Fe$_7$Pd (space group Im$\bar{3}$m, #229) was studied in v2-sregTM, where its DOS near E$_F$ (about ±0.2 eV) equals 0.586 states/eV per atom, its spin polarisation of the electronic states near the Fermi level equals -50.13 % and its largest on-site spin moment equals 2.747 μB. CdPt$_5$P (space group P4/mmm, #123) was studied in LDA+SOC, where its DOS near E$_F$ (about ±0.2 eV) equals 0.471 states/eV per atom.